CCCHCC adsorbate on the CoAl(110) slab with mixed Al–Co termination and a pre-existing adlayer of 5.5 AlCl units per nm², surface cell area 0.91 nm² / rev-vdW-DF2 / shortest bond from adsorbate C to surface Co: 1.92 Å / shortest bond from adsorbate C to surface Al: 2.17 Å / longest C-C bond length within the adsorbate: 1.42 Å / C-H bond length within the adsorbate: 1.10 Å